According to r2SCAN+U, trigonal SrMn2F6 (space group P-31m) has a site-projected magnetic moment of Mn of 4.27 μ_B and a site-projected magnetic moment of F of 0.06 μ_B.
According to r2SCAN+U, tetragonal NaAgCu2F8 (space group I-4) has a site-projected magnetic moment of Ag of 0.54 μ_B.
According to r2SCAN+U, Rb4CuCd3F12 (space group I4/mmm) has a site-projected magnetic moment of Cu of 0.82 μ_B.
According to r2SCAN+rVV10, triclinic RbNaMnS3 (space group P-1) has a site-projected magnetic moment of Mn of 2.98 μ_B.
At the r²SCAN level, orthorhombic CrCo5Pt6 (space group Immm) shows a site-projected magnetic moment of Cr of -3.01 μ_B.
At the r2SCAN+U level, triclinic PuTiF6 (space group P-1) shows a site-projected magnetic moment of Pu of 4.39 μ_B and a site-projected magnetic moment of Ti of 0.72 μ_B.
According to r2SCAN+U, Ca6PuO8 (space group Fm-3m) has a site-projected magnetic moment of Pu of 3.59 μ_B.
According to r²SCAN, Na2Cu2CrSe4 (space group C2/m) has a site-projected magnetic moment of Cr of 2.98 μ_B.
According to r2SCAN+U, trigonal CsSrUCl6 (space group P-31c) has a site-projected magnetic moment of U of 2.72 μ_B.
At the r²SCAN level, tetragonal Ni4Rh4Pt (space group I4/mmm) shows a site-projected magnetic moment of Ni of 0.99 μ_B, a site-projected magnetic moment of Rh of 0.94 μ_B and a site-projected magnetic moment of Pt of 0.47 μ_B.
At the r²SCAN level, hexagonal Ta2CuZn3 (space group P6_3/mmc) shows a site-projected magnetic moment of Ta of 0.15 μ_B and a site-projected magnetic moment of Cu of 0.03 μ_B.
At the r2SCAN+U level, rhombohedral CoRh2TiO6 (space group R3) shows a site-projected magnetic moment of Co of 2.54 μ_B.
According to r2SCAN+U, monoclinic Rb2Cu3FeF12 (space group C2/m) has a site-projected magnetic moment of Fe of 4.02 μ_B.
At the r²SCAN level, hexagonal Eu4N2BrCl (space group P-6m2) shows a site-projected magnetic moment of N of -0.23 μ_B.
At the r²SCAN level, hexagonal Hf5FeSn3 (space group P6_3/mcm) shows a site-projected magnetic moment of Fe of 2.19 μ_B and a site-projected magnetic moment of Sn of 0.04 μ_B.
According to r2SCAN+U, Rb3Ca2UO6 (space group C2/m) has a site-projected magnetic moment of U of 0.91 μ_B.